Calculated properties

* ordered In0.5Ga0.5S0.5Se0.5 (P3m1), 2D sheet, 2 layers: PET-MAD-S 1.6+D3(BJ) (machine-learned potential) cleavage energy Ecl 0.32 J/m2
* α-HgI2 (P4_2/nmc), 2D sheet, 2 layers: PBE+D3(BJ) cleavage energy Ecl 0.24 J/m2
* As2S3 (P-1), 2D sheet, 2 layers: LDA (remark: doubtful: it includes the strain energy of another functional's geometry) cleavage energy Ecl 0.25 J/m2
* ordered GeS0.5Se0.5 (Pmc2_1), 2D sheet, 1 layer: LDA (VWN) (remark: doubtful: it includes the strain energy of another functional's geometry) cleavage energy Ecl 0.40 J/m2